Simulation summary

CNTi₂ (R3̄m, rhombohedral); PBEsol; density of states within about 0.4 eV of the Fermi level 0.324 states/eV per atom
CNb₄P₃ (P3m1, trigonal), substitutional S on the P site (site 3 of 6), x_S = 16.7%; r2SCAN; density of states within about 0.4 eV of the Fermi level 0.468 states/eV per atom
Sr2TiRuO6 (P4/mmm); PBE; density of states within about 0.4 eV of the Fermi level 0.384 states/eV per atom
AcH₂ (Fm3̄m, cubic); r2SCAN; density of states within about 0.4 eV of the Fermi level 0.279 states/eV per atom
Al₂NbRu₄Ti (P4/mmm, tetragonal); PBEsol (remark: doubtful); density of states within about 0.4 eV of the Fermi level 0.469 states/eV per atom
CaF2-type NiSi₂, substitutional Pd on the Ni site, substitution level 1/8; r²SCAN+rVV10; density of states within about 0.4 eV of the Fermi level 0.283 states/eV per atom
Co₃Fe₂Ni₃Pd (P31m, trigonal); LAK; density of states within about 0.4 eV of the Fermi level 0.830 states/eV per atom; spin polarisation near the Fermi level -71.78 %; largest spin moment on one atom 3.011 μB
SnSiTe (P4/nmm); optB86b-vdW; density of states within about 0.4 eV of the Fermi level 0.413 states/eV per atom
CsAgF3 (I4/mcm); MS2; density of states within about 0.4 eV of the Fermi level 0.243 states/eV per atom
C14 Al₂Hf (P6₃/mmc, hexagonal), substitutional Sc on the Hf site, substitution level 1/12; SCAN; density of states within about 0.4 eV of the Fermi level 0.342 states/eV per atom
GePt₄Si₃ (Pm, monoclinic), substitutional Ag on the Pt site (site 3 of 4), substitution level 1/16; PBE; density of states within about 0.4 eV of the Fermi level 0.273 states/eV per atom
Hf4ZrTi2IrSi8 (Pm); vdW-DF-cx; density of states within about 0.4 eV of the Fermi level 0.435 states/eV per atom
orthorhombic B₄Fe, substitutional C on the B site (7-fold site), x_C = 12.5%; r2SCAN; density of states within about 0.4 eV of the Fermi level 0.406 states/eV per atom
MoS₈Ta₂W (Pmm2, orthorhombic), neutral interstitial Ta, 24-atom simulation cell; PBE; density of states within about 0.4 eV of the Fermi level 0.232 states/eV per atom
Al₁₂W (Im3̄, cubic), neutral W-on-Al antisite defect, 26-atom simulation cell; PBEsol; density of states within about 0.4 eV of the Fermi level 0.388 states/eV per atom
Rh₃Si₂ (P3̄m1, trigonal), with -1% equibiaxial strain applied parallel to (0001); rev-vdW-DF2; density of states within about 0.4 eV of the Fermi level 0.229 states/eV per atom
Co₄CuNiS₈ (F4̄3m, cubic); PBEsol; density of states within about 0.4 eV of the Fermi level 0.521 states/eV per atom; energy of mixing from CuCo2S4 and NiCo2S4 in the Fd-3m structure 4.873 meV/atom
Ti3Co3SiGe2 (P-6); PBEsol; density of states within about 0.4 eV of the Fermi level 0.744 states/eV per atom
Hf₂NbO₈Ti (Pmmm, orthorhombic), neutral Ti-on-Hf antisite defect (site 1 of 2), 36-atom simulation cell; optB88-vdW; density of states within about 0.4 eV of the Fermi level 0.242 states/eV per atom
Ti2BiAlO6 (R3); PBEsol; density of states within about 0.4 eV of the Fermi level 0.454 states/eV per atom; spin polarisation near the Fermi level 41.44 %; largest spin moment on one atom 0.472 μB
Al₂CuIr (P4/mmm, tetragonal); PBEsol; density of states within about 0.4 eV of the Fermi level 0.274 states/eV per atom
MoNbSi₈W₂ (Cmmm, orthorhombic); PBE (remark: doubtful: the average over energy may be far from the value at the Fermi level itself, and can even change the other way); density of states within about 0.4 eV of the Fermi level 0.236 states/eV per atom
HfMoC (P3m1); r²SCAN+rVV10; density of states within about 0.4 eV of the Fermi level 0.504 states/eV per atom
HfTiW₄ (F4̄3m, cubic), substitutional Nb on the W site, x_Nb = 25%; r2SCAN; density of states within about 0.4 eV of the Fermi level 0.602 states/eV per atom